HfCl4/Ni(111), clean surface, coverage 1.20 per nm², intact by rev-vdW-DF2 -> shortest adsorbate–surface Hf–Ni distance 2.29 angstrom